DFT results

We ran r²SCAN on a vanadium atom occupying an aluminum lattice site in YAl3N4 in Cm (ordered compound, not a random alloy, Wyckoff site 2a, 4 × N at d_avg = 1.95 Å) and found that its nearest-neighbour V–N distance, charge state -1 is 1.98 angstrom and its V dopant offset from the lattice site at q = -1 is 0.11 angstrom.